Simulation summary

r2SCAN on r2SCAN+rVV10 geometries gives Fe_Zn substitutional defect at the 180° DW on (21-30) in wz-ZnO (kinked IDB*, kink spacing 2½ cells, migrating by kink motion, charge state +1, one defect per 89 Å² of wall) (remark: not checked against measurements; uncorrected for its images' field, which can attract the wall) an Ea for the wall step through the defect, easier direction of 0.486 eV, a domain-wall step barrier through the defect, harder direction of 0.488 eV, a highest overall energy barrier for domain-wall motion past the defect in the easier direction of 0.565 eV and an Ea for domain-wall motion past the defect (overall, hard direction) of 0.565 eV.
transition-state theory with Eckart tunneling on PW6B95-D3(BJ)//ωB97X-D3(BJ) gives the gas-phase ligand exchange Co(Me-amd)2 + Al(CH3)3 → Co(Me-amd)(CH3) + Al(Me-amd)(CH3)2 (Me-amd: N,N'-dimethylacetamidinate) (remark: not checked against measurements; in ωB97M-V at 300 °C it's limited by collisions, so only an upper bound; overstated, as the saddle lies below the reactants) a log10 of the high-pressure-limit rate constant (cm³ molecule⁻¹ s⁻¹) at 100 °C of -9.5, a log10 of the high-pressure-limit rate constant (cm³ molecule⁻¹ s⁻¹) at 200 °C of -9.5, a log10 of the high-pressure-limit rate constant (cm³ molecule⁻¹ s⁻¹) at 300 °C of -9.6 and a log10 of the high-pressure-limit rate constant (cm³ molecule⁻¹ s⁻¹) at 400 °C of -10.2.